Simulation summary

chalcopyrite GeMgSb2, substitutional Al on the Ge site, in the growth that favours it most | r2SCAN+rVV10 with HSE06 band edges | formation energy with Fermi level in mid gap -0.08 eV
ordered Ge0.75Si0.25O2 in #154, O self-interstitial, in the growth that favours it most | r2SCAN with HSE06 band edges | formation energy with Fermi level in mid gap 3.14 eV